First-principles data

With HSE, we obtain for TlPdNpTe3 (P21/m) a calculated band gap Eg of 0.00 eV.
Calculations on BaPd2Ga5 (Immm) with r²SCAN yield a calculated band gap Eg of 0.00 eV.
With HSE, we obtain for MnRh2Te2Se2 (C2/m) a calculated band gap Eg of 0.00 eV.
Calculations on Rb3Ce3PuS8 (R-3m) with HSE yield a calculated band gap Eg of 1.18 eV.
With r²SCAN, we obtain for Nb3PTe3 (P63/m) a calculated band gap Eg of 0.00 eV.
With HSE, we obtain for Cs2CuCmBr6 (Fm-3m) a calculated band gap Eg of 3.69 eV.
With r2SCAN+U, we obtain for CsNpVI6 (P312) a calculated band gap Eg of 2.59 eV.
Calculations on Ra5CmO6 (C2/m) with HSE yield a calculated band gap Eg of 0.00 eV.
Calculations on La2Te4SeS (Amm2) with HSE yield a calculated band gap Eg of 0.00 eV.
With r²SCAN, we obtain for Zn3GaO4 (I-42m) a calculated band gap Eg of 0.00 eV.
With r2SCAN+rVV10, we obtain for PbThTe3 (P21/m) a calculated band gap Eg of 0.89 eV.
Calculations on BaPd4In2Sn (R-3m) with HSE yield a calculated band gap Eg of 0.00 eV.